DFT results

Calculations on GeSb2Se4 in No. 160 with AM05 (remark: doubtful: the gap is so narrow that the bands may be inverted) yield a hole mass (harmonic mean over directions) of 0.150 m_e.
Calculations on ordered Mg0.25Zn0.125Cd0.625O in No. 8 with r2SCAN+rVV10 yield a hole mass (harmonic mean over directions) of 0.650 m_e.
Calculations on scandium orthotantalate (ScTaO4) in No. 119 with GGA-PBEsol (remark: doubtful) yield a hole mass (harmonic mean over directions) of 1.752 m_e.
Calculations on Na4MgTe2Br2 in No. 139 with r²SCAN yield a hole mass (harmonic mean over directions) of 0.558 m_e.
With TPSS, we obtain for ordered YAl1.5In1.5N4 in No. 166 a hole mass (harmonic mean over directions) of 0.737 m_e.
Calculations on a free-standing 2D crystal of Bi3SbSeTe5 in No. 8 (3-layer-thick film) with PBE+D3(BJ) yield a hole mass (harmonic mean over directions) of 0.628 m_e.
With PBE+D3(BJ), we obtain for WSSe in No. 160 a hole mass (harmonic mean over directions) of 0.702 m_e.
Calculations on lanthanum scandium oxide (LaScO3) in No. 11 with GGA-PBE (remark: doubtful) yield a hole mass (harmonic mean over directions) of 2.142 m_e.